Computed values

monoclinic hafnium(IV) oxide, vanadium substituting for Hf, charge -1, spin 1, about C1 symmetry, nucleus: O with 3 Hf at 2.12 to 2.21 Å and 1 V at 2.18 Å, 2.18 Å from the atom with the most spin | PBEsol on HSE06 geometries | ¹⁷O isotropic hyperfine coupling constant 2.73 MHz | uniaxial hyperfine constant b of the oxygen-17 nucleus (A∥ = a + 2b) 1.27 MHz | nuclear quadrupole coupling constant of ¹⁷O -1.08 MHz | Voronoi atomic spin population ρ 0.018 electrons
monoclinic zirconium(IV) oxide in P2₁/c, monoclinic, complex of F substituting for O and C substituting for O, charge 0, spin 1/2, on the O site with 4 Zr at a mean 2.21 Å and the O site with 3 Zr at a mean 2.09 Å, about C1 symmetry, nucleus: O with 4 Zr at 2.14 to 2.30 Å, 2.75 Å from the atom with the most spin | PBEsol on HSE06 geometries (remark: this charge is never the stable one) | ¹⁷O isotropic hyperfine coupling constant -10.6 MHz | uniaxial hyperfine constant b of the oxygen-17 nucleus (A∥ = a + 2b) -7.03 MHz | Voronoi atomic spin population ρ 0.048 electrons